Computed values

a Si dangling bond (backed by two O and one Si) near the interface of SiO2 on Si(001) (model 2), 0.9 Å into the amorphous SiO2 from interface 1, total charge +1, reaction: Si-H → bare Si + H on a nearby anion / r2SCAN (remark: one path at one site in one model; the same calculation in HSE06 missed its lab check) / barrier height for the reverse reaction: 0.08 eV
AlN(10-10), with one NH2 on each top Al and one H on each top N, reaction N-AlMe(OiPr)* + NH3 + NH3 → N-Al(NH2)(OiPr)* + CH4 + NH3 (co-reactant's ligand exchange; following N-H* + AlMe2(OiPr) → N-AlMe(OiPr)* + CH4; the grafted Al is bonded to one N and one NH2 of the surface), 0.93 nm² cell / rev-vdW-DF2//r²SCAN+rVV10 (remark: r2SCAN+rVV10 missed its lab check on barriers; a higher saddle may lie on the way; the saddle covers only a later part of the step; the saddle covers only part of the step) / ΔE‡_rev (adsorbed products): 2.31 eV
chlorinated m-HfO<sub>2</sub>(-111), Cl areal density 9.2 × 10¹⁴ cm⁻², ligand transfer Cl* + CF3COOH → CF3COO* + HCl, which hands CF3COO to a top Hf atom (originally bonded to 4 O and 3 Cl), 1.31 nm^2 surface supercell / ωB97M-V//r²SCAN+rVV10 (remark: r2SCAN+rVV10 missed its lab check on barriers; a far lower form of the product probably exists; a lower path may exist; includes the strain of a crowded layer) / barrier for the reverse step, starting from the adsorbed products: 1.34 eV
hydroxyl-covered α-phase Al<sub>2</sub>O<sub>3</sub>(0001), terminal OH 5.1 nm⁻², bridging OH 5.1 nm⁻², etch step *Al + *OH + HBr(g) → *Al-Br + H2O(g) (HBr turning OH into H2O), supercell cross-section 1.37 nm² / r²SCAN+rVV10 (remark: not checked against measurements; a barrierless path may exist; a higher saddle may lie on the way; other bonds change too; the saddle covers only a later part of the step; the saddle covers only part of the step) / ΔE‡_rev (adsorbed products → TS): 0.14 eV
V_O near the a-Al<sub>2</sub>O<sub>3</sub>/1L-WSe<sub>2</sub> interface, 3.2 Å into the amorphous Al2O3 from interface 1, total charge +1, reaction: H in the O vacancy → the vacancy + H on a nearby anion / HISS (remark: one path at one site in one model; an end point may not be fully relaxed; may include a change elsewhere in the stack; a higher saddle may be missing; the path dips below its end; not checked against measurements) / barrier height for the reverse reaction: 0.69 eV
slab of Ge(110) whose top-layer atoms are each capped with one F, etch step (*Ge)GeF3 + HF(g) → *GeH + GeF4(g) (HF breaking the last Ge-Ge back bond; once the site has reacted with 2 F2), supercell cross-section 1.36 nm² / RPBE//r²SCAN+rVV10 (remark: r2SCAN+rVV10 missed its lab check on barriers; may include the relief of strain in an etched pit; other bonds change too) / ΔE‡_rev (adsorbed products → TS): 3.20 eV
threefold-coordinated Si atom with one dangling bond and three Si neighbours, near the interface between Al<sub>2</sub>O<sub>3</sub> and Si(001), 0.5 Å into the Si from interface 2, the lower (001) face of Si against Al2O3, total charge 0, reaction: among the atoms of Si-Cl + H2O, a step that breaks Si-Cl, Al-O and O-H and forms Si-O, Al-Cl and O-H / r2SCAN (remark: one path at one site in one model; a more direct path may be much lower; the products have a lower arrangement; not checked against measurements) / barrier height for the reverse reaction: 1.03 eV
silicon (001)-2x1 passivated with hydrogen except at the sites involved, reaction GeCl3* + H* → GeCl2* + HCl(g) (elimination from an adsorbed fragment; the group's Cl leaves with the other site's H) at neighbouring atoms of two dimers in one row (Ge-GeCl3 and Ge-H), slab area 2.36 nm² per cell / RPBE//r²SCAN+rVV10 (remark: not checked against measurements; its electronic state is in doubt; the path's product lies well above the lowest) / ΔE‡_rev (adsorbed products → TS): -0.07 eV
CoCl<sub>2</sub>(10-14) facet, ligand transfer Cl* + Al(CH3)3 → CH3* + AlCl(CH3)2, which hands CH3 to a top Co atom (originally bonded to 5 Cl), 1.49 nm^2 surface supercell / rev-vdW-DF2//r²SCAN+rVV10 (remark: r2SCAN+rVV10 missed its lab check on barriers; a higher saddle may lie on the way; a lower path may exist; its electronic state is in doubt) / barrier for the reverse step, starting from the adsorbed products: 0.91 eV
clean Si(001)-(2×1) with a subsurface P atom under the reaction site, reaction BH3(g) → BH2* + H* (dissociative adsorption) at the two atoms of one dimer (bare Si and bare Si), periodic surface cell, 2.36 nm² / HSE06-D3(BJ)//r²SCAN+rVV10 (remark: r2SCAN+rVV10 missed its lab check on barriers; a higher saddle may lie on the way; its electronic state is in doubt; the saddle covers only a later part of the step; the saddle covers only part of the step) / activation energy for the back reaction: 0.05 eV
regular Hf-O bond near the interface of HfO<sub>2</sub> on Ge(001), 1.8 Å into the amorphous HfO2 from interface 1, the upper (001) face of Ge against HfO2, total charge 0, reaction: among the atoms of Hf-O + H2O, a step that breaks Ge-Ge, O-Hf, O-Hf, Hf-O and O-H and forms Ge-O, Hf-O, Hf-O and O-H / r2SCAN (remark: one path at one site in one model; a more direct path may be much lower; an end point may not be fully relaxed; not checked against measurements) / barrier height for the reverse reaction: 2.38 eV